DFT results

monoclinic AlVSe2Te2 (Pm, monoclinic), 2D form, 2-layer slab | DFT (LDA) | net magnetic moment 0.1 μB/atom
orthorhombic Ta4WC5(010) surface (Immm, orthorhombic), slab thickness = 4.4 Å | PET-OMat-S (machine-learned potential) | surface energy 1.2 J/m2
rhombohedral GST-124 (R3m, rhombohedral), 2D form, 2-layer slab | DFT-HSE06 (remark: doubtful) | ionization energy 4.2 eV
tetragonal tungsten digermanide(001) surface (I4/mmm, tetragonal), slab thickness = 4.1 Å | DFT-PBE | density of states within about 0.2 eV of the Fermi level 1.203 states/eV per atom
trigonal CoCu(10-10) surface (P-3m1, trigonal), slab thickness = 4.3 Å | DFT-PBEsol | work function 4.9 eV
indium metal, film with its surfaces parallel to the (001) planes, thickness of about 7 Å, with substitution of the outermost In by Fe | DFT-PBE | net magnetic moment 1.3 μB/atom
hexagonal ordered Hf0.5Zr0.5(11-20) surface (P-6m2, hexagonal), slab thickness = 7.9 Å | DFT-PBE (remark: doubtful) | density of states within about 0.2 eV of the Fermi level 0.923 states/eV per atom
orthorhombic titanium(IV) sulfide(110) surface (Pca21, orthorhombic), slab thickness = 12.7 Å | DFT-r2SCAN | calculated band gap 0.8 eV; vs experiment: bulk TiS2 (CdI2 type, P-3m1): band gap 0.3 eV (single crystal)